Relaxed structures from a DFT study of F at the Σ11 (113)[1-10] symmetric tilt grain boundary in fcc Al

They can include metastable forms and reference structures, such as a clean host or a free molecule. Learned potentials proposed many of the starting structures, and made any amorphous part.

A slab (154 Al and 1 F atoms), relaxed in r2SCAN with the first 21 atoms held:
155
Lattice="9.8863 4.6841 0 0 9.3683 0 0 0 38.39" pbc="T T F"
Al 2.116 4.889 18.475
Al 4.94 4.889 18.475
Al 7.765 4.889 18.475
Al 0.703 9.573 18.475
Al 3.528 9.573 18.475
Al 6.353 9.573 18.475
Al 9.177 9.573 18.475
Al 2.116 2.359 19.804
Al 4.94 2.359 19.804
Al 0.704 7.043 19.804
Al 3.528 7.043 19.804
Al 6.353 7.043 19.804
Al 9.177 7.043 19.804
Al 7.765 11.727 19.804
Al 2.116 4.893 21.148
Al 4.94 4.893 21.148
Al 7.765 4.893 21.148
Al 0.703 9.577 21.148
Al 3.528 9.577 21.148
Al 6.353 9.577 21.148
Al 9.177 9.577 21.148
F 3.535 2.2 5.276
Al 2.091 2.277 6.462
Al 9.217 6.943 6.473
Al 0.701 6.955 6.48
Al 3.533 6.962 6.493
Al 6.365 6.954 6.484
Al 4.976 11.641 6.464
Al 7.735 11.625 6.469
Al 0.722 4.414 7.549
Al 6.349 4.412 7.549
Al 3.536 4.431 7.63
Al 9.163 4.401 7.554
Al 2.102 9.108 7.554
Al 4.965 9.108 7.558
Al 7.792 9.085 7.559
Al 3.533 1.873 8.835
Al 0.691 1.878 8.896
Al 2.119 6.565 8.881
Al 4.95 6.565 8.881
Al 7.766 6.554 8.874
Al 6.374 11.244 8.894
Al 9.188 11.239 8.873
Al 2.123 4.022 10.029
Al 4.96 4.023 10.028
Al 7.787 4.033 10.027
Al 0.717 8.713 10.024
Al 3.541 8.723 10.01
Al 6.364 8.712 10.024
Al 9.183 8.716 10.031
Al 2.128 1.476 11.274
Al 0.709 6.159 11.274
Al 3.536 6.163 11.276
Al 6.363 6.157 11.274
Al 9.187 6.162 11.274
Al 4.945 10.845 11.274
Al 7.772 10.846 11.275
Al 0.709 3.612 12.47
Al 3.534 3.613 12.46
Al 6.361 3.613 12.468
Al 2.121 8.296 12.462
Al 4.947 8.297 12.459
Al 7.773 8.296 12.46
Al 9.182 12.98 12.462
Al 0.706 1.048 13.682
Al 2.119 5.732 13.687
Al 4.942 5.732 13.686
Al 7.767 5.734 13.688
Al 3.531 10.418 13.685
Al 6.355 10.418 13.682
Al 9.181 10.418 13.689
Al 2.114 3.173 14.894
Al 4.939 3.173 14.893
Al 0.702 7.858 14.894
Al 3.527 7.859 14.894
Al 6.349 7.858 14.891
Al 9.177 7.857 14.893
Al 7.762 12.541 14.893
Al 0.701 5.308 16.089
Al 3.525 5.309 16.088
Al 6.348 5.309 16.089
Al 9.172 5.309 16.089
Al 2.112 9.993 16.089
Al 4.939 9.992 16.089
Al 7.764 9.994 16.089
Al 0.701 2.754 17.33
Al 3.526 2.753 17.33
Al 2.113 7.437 17.329
Al 4.939 7.436 17.328
Al 7.762 7.436 17.331
Al 6.35 12.12 17.329
Al 9.174 12.12 17.331
Al 0.705 2.755 22.276
Al 3.529 2.755 22.277
Al 2.118 7.44 22.276
Al 4.942 7.439 22.275
Al 7.766 7.44 22.276
Al 6.354 12.124 22.275
Al 9.18 12.123 22.276
Al 0.707 5.319 23.537
Al 3.531 5.319 23.538
Al 6.356 5.318 23.537
Al 9.18 5.319 23.537
Al 2.118 10.003 23.537
Al 4.944 10.002 23.536
Al 7.768 10.002 23.536
Al 2.127 3.188 24.704
Al 4.951 3.188 24.704
Al 0.714 7.872 24.703
Al 3.539 7.872 24.703
Al 6.363 7.872 24.703
Al 9.188 7.872 24.704
Al 7.776 12.557 24.704
Al 0.72 1.072 25.955
Al 2.132 5.757 25.956
Al 4.957 5.757 25.954
Al 7.782 5.756 25.955
Al 3.545 10.44 25.955
Al 6.37 10.441 25.954
Al 9.195 10.441 25.955
Al 0.724 3.621 27.129
Al 3.549 3.621 27.127
Al 6.373 3.621 27.127
Al 2.136 8.305 27.127
Al 4.961 8.304 27.128
Al 7.785 8.304 27.128
Al 9.197 12.989 27.127
Al 2.143 1.49 28.391
Al 0.732 6.175 28.391
Al 3.556 6.175 28.39
Al 6.381 6.175 28.391
Al 9.205 6.175 28.391
Al 4.969 10.86 28.39
Al 7.793 10.859 28.39
Al 2.141 4.024 29.529
Al 4.966 4.024 29.529
Al 7.79 4.024 29.529
Al 0.729 8.708 29.53
Al 3.554 8.708 29.529
Al 6.378 8.708 29.531
Al 9.203 8.707 29.531
Al 0.731 1.882 30.856
Al 3.556 1.881 30.854
Al 2.142 6.565 30.854
Al 4.967 6.566 30.855
Al 7.792 6.565 30.855
Al 6.38 11.25 30.856
Al 9.204 11.25 30.855
Al 0.732 4.424 31.929
Al 3.557 4.423 31.926
Al 6.381 4.423 31.928
Al 9.206 4.424 31.928
Al 2.144 9.107 31.928
Al 4.971 9.107 31.929
Al 7.794 9.107 31.93

A slab (154 Al and 1 F atoms), relaxed in r2SCAN with the first 21 atoms held:
155
Lattice="9.8863 4.6841 0 0 9.3683 0 0 0 38.39" pbc="T T F"
Al 2.116 4.889 18.475
Al 4.94 4.889 18.475
Al 7.765 4.889 18.475
Al 0.703 9.573 18.475
Al 3.528 9.573 18.475
Al 6.353 9.573 18.475
Al 9.177 9.573 18.475
Al 2.116 2.359 19.804
Al 4.94 2.359 19.804
Al 0.704 7.043 19.804
Al 3.528 7.043 19.804
Al 6.353 7.043 19.804
Al 9.177 7.043 19.804
Al 7.765 11.727 19.804
Al 2.116 4.893 21.148
Al 4.94 4.893 21.148
Al 7.765 4.893 21.148
Al 0.703 9.577 21.148
Al 3.528 9.577 21.148
Al 6.353 9.577 21.148
Al 9.177 9.577 21.148
F 7.771 11.506 4.729
Al 7.771 11.67 6.39
Al 2.075 2.29 6.491
Al 4.83 2.291 6.524
Al 0.822 6.974 6.52
Al 3.576 6.974 6.488
Al 6.369 6.959 6.478
Al 9.169 6.959 6.478
Al 6.347 4.403 7.534
Al 9.195 4.404 7.534
Al 0.687 4.43 7.553
Al 3.501 4.44 7.583
Al 2.155 9.125 7.58
Al 4.967 9.113 7.55
Al 7.77 9.098 7.583
Al 6.356 11.236 8.843
Al 9.182 11.235 8.84
Al 0.7 1.877 8.881
Al 3.526 1.885 8.899
Al 2.127 6.567 8.899
Al 4.954 6.561 8.88
Al 7.77 6.553 8.875
Al 2.126 4.029 10.033
Al 4.955 4.028 10.018
Al 7.779 4.013 9.991
Al 0.714 8.712 10.016
Al 3.541 8.713 10.032
Al 6.361 8.717 10.023
Al 9.192 8.716 10.023
Al 2.118 1.473 11.284
Al 0.704 6.166 11.271
Al 3.541 6.158 11.284
Al 6.364 6.159 11.272
Al 9.181 6.157 11.271
Al 4.954 10.85 11.271
Al 7.772 10.844 11.266
Al 0.706 3.612 12.466
Al 3.536 3.612 12.466
Al 6.361 3.612 12.455
Al 2.119 8.297 12.466
Al 4.947 8.297 12.468
Al 7.77 8.296 12.463
Al 9.182 12.981 12.455
Al 0.704 1.048 13.686
Al 2.117 5.733 13.686
Al 4.944 5.732 13.687
Al 7.767 5.731 13.684
Al 3.531 10.417 13.686
Al 6.356 10.421 13.683
Al 9.179 10.422 13.683
Al 2.113 3.172 14.892
Al 4.94 3.175 14.892
Al 0.699 7.859 14.891
Al 3.526 7.857 14.893
Al 6.351 7.859 14.893
Al 9.175 7.859 14.891
Al 7.763 12.543 14.892
Al 0.7 5.309 16.089
Al 3.525 5.31 16.089
Al 6.35 5.31 16.091
Al 9.174 5.311 16.09
Al 2.113 9.994 16.088
Al 4.938 9.993 16.089
Al 7.762 9.993 16.087
Al 0.702 2.753 17.331
Al 3.526 2.753 17.328
Al 2.112 7.437 17.329
Al 4.937 7.438 17.331
Al 7.763 7.438 17.332
Al 6.35 12.122 17.33
Al 9.175 12.121 17.329
Al 0.705 2.756 22.276
Al 3.53 2.755 22.277
Al 2.117 7.44 22.276
Al 4.942 7.439 22.276
Al 7.767 7.438 22.275
Al 6.354 12.124 22.277
Al 9.178 12.123 22.276
Al 0.707 5.317 23.537
Al 3.531 5.318 23.538
Al 6.355 5.319 23.538
Al 9.18 5.319 23.538
Al 2.119 10.003 23.538
Al 4.943 10.002 23.537
Al 7.768 10.002 23.537
Al 2.125 3.188 24.704
Al 4.951 3.189 24.704
Al 0.714 7.872 24.704
Al 3.539 7.872 24.704
Al 6.363 7.872 24.704
Al 9.188 7.872 24.704
Al 7.775 12.557 24.704
Al 0.72 1.073 25.956
Al 2.132 5.756 25.955
Al 4.957 5.756 25.956
Al 7.782 5.757 25.956
Al 3.544 10.44 25.956
Al 6.369 10.44 25.956
Al 9.195 10.44 25.955
Al 0.723 3.62 27.129
Al 3.548 3.62 27.129
Al 6.373 3.621 27.129
Al 2.136 8.305 27.128
Al 4.96 8.304 27.128
Al 7.786 8.305 27.129
Al 9.198 12.989 27.128
Al 2.144 1.491 28.392
Al 0.732 6.175 28.391
Al 3.557 6.175 28.392
Al 6.381 6.175 28.391
Al 9.206 6.175 28.392
Al 4.968 10.859 28.392
Al 7.793 10.859 28.391
Al 2.141 4.024 29.532
Al 4.966 4.024 29.531
Al 7.791 4.024 29.53
Al 0.729 8.708 29.53
Al 3.553 8.708 29.531
Al 6.378 8.708 29.53
Al 9.204 8.708 29.531
Al 0.731 1.883 30.856
Al 3.555 1.882 30.857
Al 2.144 6.566 30.856
Al 4.968 6.566 30.855
Al 7.792 6.565 30.855
Al 6.38 11.25 30.856
Al 9.206 11.25 30.856
Al 0.733 4.424 31.931
Al 3.557 4.424 31.931
Al 6.381 4.424 31.928
Al 9.207 4.423 31.927
Al 2.145 9.108 31.929
Al 4.97 9.108 31.929
Al 7.794 9.108 31.928

A slab (153 Al and 1 F atoms), relaxed in r2SCAN with the first 21 atoms held:
154
Lattice="9.8863 4.6841 0 0 9.3683 0 0 0 38.39" pbc="T T F"
Al 2.116 4.889 18.475
Al 4.94 4.889 18.475
Al 7.765 4.889 18.475
Al 0.703 9.573 18.475
Al 3.528 9.573 18.475
Al 6.353 9.573 18.475
Al 9.177 9.573 18.475
Al 2.116 2.359 19.804
Al 4.94 2.359 19.804
Al 0.704 7.043 19.804
Al 3.528 7.043 19.804
Al 6.353 7.043 19.804
Al 9.177 7.043 19.804
Al 7.765 11.727 19.804
Al 2.116 4.893 21.148
Al 4.94 4.893 21.148
Al 7.765 4.893 21.148
Al 0.703 9.577 21.148
Al 3.528 9.577 21.148
Al 6.353 9.577 21.148
Al 9.177 9.577 21.148
Al 2.118 2.275 6.484
Al 0.708 6.958 6.482
Al 3.53 6.96 6.485
Al 6.355 6.959 6.484
Al 9.18 6.96 6.484
Al 4.945 11.643 6.483
Al 7.769 11.643 6.481
Al 0.709 4.416 7.557
Al 3.534 4.417 7.558
Al 6.358 4.416 7.557
Al 9.184 4.416 7.558
Al 2.121 9.1 7.557
Al 4.945 9.101 7.556
Al 7.768 9.101 7.556
Al 0.707 1.875 8.877
Al 3.532 1.875 8.878
Al 2.119 6.559 8.877
Al 4.944 6.559 8.878
Al 7.769 6.559 8.877
Al 6.356 11.243 8.876
Al 9.181 11.243 8.876
Al 2.127 4.029 10.023
Al 4.953 4.029 10.024
Al 7.778 4.028 10.022
Al 0.716 8.713 10.021
Al 3.539 8.712 10.023
Al 6.364 8.713 10.021
Al 9.188 8.711 10.022
Al 2.122 1.475 11.276
Al 0.71 6.161 11.275
Al 3.535 6.16 11.276
Al 6.359 6.161 11.276
Al 9.184 6.159 11.275
Al 4.947 10.843 11.274
Al 7.771 10.843 11.275
Al 0.708 3.612 12.462
Al 3.533 3.612 12.465
Al 6.358 3.613 12.463
Al 2.12 8.297 12.463
Al 4.946 8.297 12.463
Al 7.77 8.296 12.462
Al 9.183 12.98 12.462
Al 0.705 1.048 13.685
Al 2.118 5.733 13.686
Al 4.943 5.734 13.687
Al 7.767 5.732 13.685
Al 3.53 10.417 13.688
Al 6.354 10.416 13.687
Al 9.179 10.416 13.686
Al 2.111 3.174 14.895
Al 4.939 3.173 14.893
Al 0.7 7.857 14.893
Al 3.525 7.857 14.892
Al 6.351 7.855 14.893
Al 9.175 7.856 14.893
Al 7.763 12.54 14.892
Al 0.7 5.308 16.089
Al 3.524 5.309 16.089
Al 6.349 5.308 16.088
Al 9.175 5.308 16.087
Al 2.112 9.993 16.09
Al 4.936 9.992 16.09
Al 7.76 9.991 16.088
Al 0.699 2.753 17.332
Al 3.525 2.754 17.331
Al 2.112 7.436 17.332
Al 4.939 7.435 17.33
Al 7.764 7.436 17.331
Al 6.35 12.12 17.333
Al 9.172 12.121 17.334
Al 0.707 2.757 22.279
Al 3.53 2.754 22.282
Al 2.118 7.442 22.277
Al 4.942 7.442 22.276
Al 7.767 7.441 22.275
Al 6.351 12.125 22.278
Al 9.18 12.127 22.279
Al 0.71 5.323 23.537
Al 3.53 5.321 23.535
Al 6.354 5.322 23.538
Al 9.177 5.318 23.534
Al 2.116 10.006 23.533
Al 4.943 10.004 23.535
Al 7.77 10.001 23.533
Al 2.126 3.198 24.71
Al 4.949 3.2 24.712
Al 0.715 7.873 24.709
Al 3.538 7.874 24.719
Al 6.36 7.872 24.705
Al 9.19 7.873 24.704
Al 7.771 12.56 24.704
Al 0.718 1.074 25.94
Al 7.781 5.763 25.944
Al 3.543 10.446 25.949
Al 6.367 10.446 25.941
Al 9.195 10.444 25.947
Al 2.135 5.76 25.975
Al 4.95 5.762 25.973
Al 0.737 3.636 27.141
Al 6.362 3.635 27.136
Al 2.143 8.308 27.142
Al 4.955 8.307 27.144
Al 7.779 8.308 27.11
Al 9.202 12.992 27.105
Al 3.546 3.635 27.153
Al 2.13 1.49 28.367
Al 0.721 6.188 28.385
Al 6.388 6.188 28.387
Al 9.22 6.189 28.362
Al 4.974 10.853 28.365
Al 7.775 10.869 28.36
Al 3.557 6.172 28.476
Al 7.815 4.055 29.484
Al 0.744 8.7 29.535
Al 6.366 8.702 29.536
Al 9.183 8.736 29.486
Al 2.146 4.029 29.603
Al 4.96 4.027 29.601
Al 3.554 8.685 29.566
Al 3.555 1.897 30.748
Al 0.76 1.917 30.834
Al 7.859 6.609 30.813
Al 6.35 11.286 30.827
Al 9.145 11.295 30.811
Al 2.066 6.534 30.958
Al 5.053 6.533 30.953
Al 0.537 4.43 31.876
Al 6.576 4.427 31.875
Al 9.274 4.457 31.913
Al 7.725 9.143 31.913
Al 2.155 9.199 31.938
Al 4.961 9.204 31.941
F 3.563 6.163 31.982
